{"compound": "SiBr4", "space_group": "No. 121", "method": "r2SCAN+D3(BJ)", "calculated direct band gap [eV]": 4.773}
{"compound": "Mo3S5Se", "space_group": "No. 156", "method": "rVV10", "mean atomic volume [Å³/atom]": 18.9}
{"compound": "Mg4SeTe3", "space_group": "No. 121", "system": "-0.8% (001) biaxial strain", "method": "evGW@r2SCAN", "calculated electronic band gap [eV]": 4.03}
{"compound": "GaAlTe2Se", "space_group": "Cc", "method": "HSE06", "mean nearest-neighbour (NN) distance of selenium for a coordination number of 2 [Å]": 2.344, "mean nearest-neighbour (NN) distance of tellurium for a coordination number of 2 [Å]": 2.657}
{"compound": "MgGa2PbN4", "space_group": "No. 121", "system": "constrained to the MgGa2SnN4 lattice", "method": "LC-ωPBE", "calculated direct band gap [eV]": 6.813}
{"compound": "Cd4SSeTe2", "space_group": "No. 121", "system": "constrained to the Hg4SSeTe2 lattice", "method": "r²SCAN", "average distance from each atom to its closest neighbor [Å]": 2.668, "average distance from the Cd site to its 4 nearest neighbors [Å]": 2.738}
{"compound": "TiWV2Ge2", "space_group": "P4mm", "method": "HSE06", "E_form [eV/atom]": -0.41}
{"compound": "rhombohedral Ca3SiO5", "space_group": "No. 160", "method": "AK13", "calculated electronic band gap [eV]": 5.90}
{"compound": "In2GaAlO6", "space_group": "P-6m2", "method": "r²SCAN", "lattice parameter a [Å]": 3.293, "c-axis length [Å]": 11.97, "crystallographic density Dx [g/cm^3]": 6.237, "average distance from each atom to its closest neighbor [Å]": 1.962, "minimum first-shell coordination distance d_min of In [Å]": 2.183, "longest In–neighbour distance in the first coordination sphere [Å]": 2.183}
{"compound": "Zr3AgZn2", "space_group": "No. 123", "system": "+0.8% (001) biaxial strain", "method": "r²SCAN", "mean atomic volume [Å³/atom]": 19.0}
{"compound": "Ga5In3As8", "space_group": "No. 156", "method": "r²SCAN", "remark": "without LO-TO splitting", "highest optical phonon frequency at Γ [cm⁻¹]": 275}
{"compound": "Cd3SbClI2", "space_group": "No. 6", "method": "HSE06", "lattice parameter a [Å]": 7.479, "b [Å]": 4.726, "c-axis length [Å]": 7.813, "crystallographic density Dx [g/cm^3]": 4.502, "average distance from each atom to its closest neighbor [Å]": 2.743, "conventional unit cell angle β [deg]": 92.07}
{"compound": "CaAl3Zn", "space_group": "I4mm", "method": "PBEsol", "minimum optical phonon frequency ω_min at the Γ point (imaginary modes negative) [cm⁻¹]": 127.8, "basal-plane resistivity due to electron-phonon scattering at room temperature [uOhm cm]": 7.558, "300 K lattice-scattering resistivity along c [uOhm cm]": 36.91, "λ": 0.212, "electronic MFP λe (T = 300 K) [nm]": 22.11}
{"compound": "Y2ZrRh3", "space_group": "P-3m1", "method": "r2SCAN+SOC", "E_form [eV/atom]": -0.85}
{"compound": "Ba2IrZnN", "space_group": "No. 123", "system": "under uniaxial strain of +2% in the [110] direction, other dimensions fixed", "method": "r2SCAN+SOC", "electronic density of states near the Fermi level (within about 0.2 eV) [states/eV per atom]": 0.455, "strain energy [meV/atom]": 2.159, "uniaxial stress σ (positive in tension) [GPa]": 1.349}
{"compound": "V4FeW3", "space_group": "No. 229", "method": "r²SCAN", "mean atomic volume [Å³/atom]": 13.8}
{"compound": "CaMo2O5", "space_group": "No. 11", "method": "PBEsol", "electronic density of states near the Fermi level (within about 0.4 eV) [states/eV per atom]": 0.439}
{"compound": "Sr2Ta2O7", "space_group": "No. 63", "system": "external pressure of 20 GPa", "method": "RS-DDH", "calculated electronic band gap [eV]": 4.67, "experimental value": "Sr2Ta2O7 (Cmcm) at ambient pressure: band gap 4.6 eV (powder)"}
{"compound": "Mg2PtZn", "space_group": "P4/mmm", "method": "PET-MAD-S 1.6 (machine-learned potential)", "remark": "without LO-TO splitting", "highest optical phonon frequency at Γ [cm⁻¹]": 330}
{"compound": "GaAlAsSb", "space_group": "No. 156", "system": "external pressure of 6 GPa", "method": "r²SCAN", "remark": "doubtful: the pseudopotential, basis or grid may have caused an error", "minimum optical phonon frequency ω_min at the Γ point (imaginary modes negative) [cm⁻¹]": 49.28}
{"compound": "Rh3Ag2Sb", "space_group": "No. 164", "method": "HSE12s+SOC", "calculated electronic band gap [eV]": 0.00}
{"compound": "MgHgZn3Te5", "space_group": "R3m", "method": "optB88-vdW", "mean atomic volume [Å³/atom]": 31.6}
{"compound": "Cu3P", "space_group": "P6322", "method": "vdW-DF-C09", "electronic density of states near the Fermi level (within about 0.2 eV) [states/eV per atom]": 0.409}
{"compound": "Hf2W3", "space_group": "No. 166", "system": "constrained to the Ti2W3 lattice", "method": "PBEsol", "electronic density of states near the Fermi level (within about 0.2 eV) [states/eV per atom]": 0.797}
{"compound": "Ag2ZnGeTe4", "space_group": "No. 82", "system": "applied [100]–[001] shear of +3.6%", "method": "MACE-MPA-0 (machine-learned potential)", "strain energy [meV/atom]": 2.287, "shearing stress (τ) [GPa]": 0.639}
{"compound": "GaAl5P5As", "space_group": "No. 8", "system": "-2% (001) biaxial strain", "method": "GFN1-xTB (tight binding)", "strain energy [meV/atom]": 7.925, "mean in-plane stress σ∥ (positive = tensile) [GPa]": -2.996}
{"compound": "TaNb", "space_group": "No. 11", "method": "HSE06", "electronic density of states near the Fermi level (within about 0.2 eV) [states/eV per atom]": 1.044, "Fermi velocity averaged over the Fermi surface [10⁵ m/s]": 4.607}
{"compound": "RuRh2", "space_group": "I4/mmm", "method": "r²SCAN", "crystallographic density Dx [g/cm^3]": 12.45, "average distance from each atom to its closest neighbor [Å]": 2.656, "lattice parameter a [Å]": 2.679, "c-axis length [Å]": 11.41, "average distance from the Rh site to its 12 nearest neighbors [Å]": 2.692}
{"compound": "Sc2AlN3", "space_group": "No. 71", "system": "external pressure of 2.5 GPa", "method": "PBEsol", "remark": "without LO-TO splitting", "highest optical phonon frequency at Γ [cm⁻¹]": 632}
{"compound": "BaTa2As2O11", "space_group": "No. 166", "system": "+1.2% (11-20) biaxial strain", "method": "r²SCAN", "calculated direct band gap [eV]": 3.283}
{"compound": "NaAg4Cl5", "space_group": "I4/mmm", "system": "+1.5% uniaxial strain along [001]", "method": "r2SCAN+D4", "calculated electronic band gap [eV]": 1.65}
{"compound": "SnCd4Se5", "space_group": "I-4", "system": "+2% biaxial strain in the (001) plane", "method": "PBEsol", "mean atomic volume [Å³/atom]": 30.0}